Simulation summary

[r²SCAN] trigonal Mg₂Zr₃ in P-3m1: volume = 23 Å³ per atom